Crystal & System & Method & Remark & s-projected atomic spin population (PAW sphere) [electrons] & p component of the local spin magnetization in the PAW sphere [electrons] & d-orbital spin population in the atom's PAW sphere [electrons] \\
\hline
low-density a-InGaZnO4 (ρ = 4.75 g/cm³) & In atom (neighbours O at 2.05, 2.15, 2.15, 2.17 and 2.18 Å; nearest metal Ga at 3.07 Å; 3.03 Å from the defect) at an O vacancy holding one H (charge 0; as H on metal; the missing O was bonded to 2 In, 1 Ga and 1 Zn; nearest metals Zn at 2.0 Å, Ga at 2.2 Å, In at 2.6 Å, In at 2.9 Å and Ga at 3.2 Å) & LAK on r2SCAN geometries & a learned potential made the glass; this form is never the stable one in HSE06 & 0.002 & -0.001 & 0.000 \\